amorphous InGaZnO4 of low density (5.24 g/cm³), Zn atom (bonded to 4 O; 3.35 Å from the defect) at interstitial H (charge -1; as a hydroxyl; nearest metals Zn at 2.4 Å, Ga at 2.6 Å, In at 2.6 Å, In at 2.7 Å and Ga at 2.9 Å) by LAK on r²SCAN geometries (remark: such values missed their lab check; a learned potential made the glass; metals trap two of the electrons, and in HSE06 such forms are almost never as stable as charge +1) -> C_Q(⁶⁷Zn) 52.4 MHz